DFT results

With r2SCAN with semicore states, we obtain for an In atom (bonded to 5 O at 2.06 to 2.21 Å) (the lower in coupling of 2 such) in amorphous In-Zn oxide (In:Zn = 5:1) (defect-free, quenched sample 6) (remark: such values missed their lab check, which had only other elements; a learned potential made the glass) a quadrupole coupling C_Q of ¹¹⁵In of -227 MHz.

Calculations on an In atom (bonded to 6 O; 3.87 Å from the defect) at an O vacancy holding two H (charge +2; as one H on metal and a hydroxyl; the missing O was bonded to 1 In and 2 Ga; nearest metals Ga at 2.0 Å, Ga at 2.1 Å, In at 2.4 Å, In at 3.0 Å and Ga at 3.7 Å) in amorphous indium gallium oxide with an atomic In:Ga ratio of 2:1 with LAK on r2SCAN geometries (remark: such values missed their lab check, which had only other elements; a learned potential made the glass) yield a quadrupole coupling C_Q of ¹¹⁵In of 197 MHz.